{"compound": "CaTiPd2", "space_group": "P4/mmm", "method": "MACE-MPA-0 (machine-learned potential)", "bulk modulus B0 [GPa]": 77}
{"compound": "Ca4Pd4ZnAg", "space_group": "C2/m", "method": "GGA-PBEsol", "V/N [Å^3/atom]": 20.9}
{"compound": "Y2Ni2GeSi", "space_group": "P-6m2", "method": "SG4", "V/N [Å^3/atom]": 17.5}
{"compound": "SrAg2AlGe", "space_group": "Imm2", "method": "HISS", "V/N [Å^3/atom]": 22.0}
{"compound": "wurtz-stannite Cu2CdSiSe4", "system": "+4.5% shear strain between [100] and [001]", "method": "HSE", "lowest q = 0 optical phonon frequency ν_opt (minus sign if imaginary) [cm⁻¹]": 43.30}
{"compound": "InGa3As4", "space_group": "Pmm2", "method": "r²SCAN", "calculated E_gap [eV]": 0.57, "measured": "In0.25Ga0.75As (alloy, F-43m): band gap 1.18 eV (film, strained on GaAs, optical measurement)"}
{"compound": "Au2SnS2Se", "space_group": "Cmc21", "method": "r²SCAN", "remark": "doubtful: two programs disagree under PBEsol", "lattice parameter a [angstrom]": 12.14}
{"compound": "LaY2In", "space_group": "P4/mmm", "method": "HSE12s", "θD from the mean sound velocity [K]": 214.9}
{"compound": "In3GaAl2N6", "space_group": "P3m1", "method": "PET-MAD-S 1.6+D3(BJ) (machine-learned potential)", "V/N [Å^3/atom]": 12.9}
{"compound": "Zr3S3Se2Te", "space_group": "Cm", "system": "+0.75% biaxial strain in the (001) plane", "method": "rVV10", "E_strain [meV per atom]": 0.878, "average of the two in-plane principal stresses (tension taken as positive) [GPa]": 0.841}
{"compound": "TiIrRhIn", "space_group": "I-4m2", "method": "GGA-PBEsol", "V/N [Å^3/atom]": 15.3}
{"compound": "RbLi2BiBr6", "space_group": "R-3", "method": "HSE", "calculated E_gap [eV]": 4.23}